Simulation summary

## Pt5Pd2Zn (I4/mmm)
DFT (r2SCAN) results
cell volume per atom: 15 A^3/atom